compound & system & theory & remark & RA_doped − RA_clean [fΩ m²] & area-normalized resistance [fΩ m²] & average reflection probability R [%] & areal Landauer conductance [×10¹⁵ S/m²] \\
\hline
H at the Σ3 (111)[1-10] symmetric tilt grain boundary in bcc W & interstitial, 2.87 solute atoms per nm² & r2SCAN + Landauer transport & this method missed its lab check on pure metals' clean boundaries; may not be converged & 0.070 & 1.54 & 56.5 & 0.3676 \\